{"formula": "freestanding (101)-oriented Hf₀.₅Zr₀.₅O₂ thin film 8 cation layers thick, cut from the ferroelectric orthorhombic Pca2_1 phase", "case": "polar axis c, Hf and Zr in alternate planes, with 1 × (O replaced by N on the positive face and H⁺ added on the negative face) per 37 Å² cell", "xc": "r2SCAN+rVV10", "remark": "not checked against measurements; sensitive to the arrangement of H; the k-mesh can miss a band edge", "electron affinity (polarization's positive face) [eV]": 2.48}